Computed values

Task: estimate the PBEsol result for LiAg2 (space group I4/mmm).
Answer: bulk resistivity at room temperature 4 micro-ohm cm

Q: What does PBEsol give for CaRhGeH (space group P4/nmm)?
A: The bulk resistivity at room temperature is 20 micro-ohm cm.

Q: What does r2SCAN give for BaPd2Cd2 (space group I4/mmm)?
A: The bulk resistivity at room temperature is 13 micro-ohm cm.

Q: What does r2SCAN give for BaMg2Ag4Si2 (space group P4/mmm)?
A: The bulk resistivity at room temperature is 16 micro-ohm cm.